r²SCANh predicts that GaTi4SbO12 (Immm) has a calculated SOC-corrected band gap of 3.07 eV, a density ρ of 5.08 g/cm^3 and a formation energy with respect to competing phases of 5 meV/atom.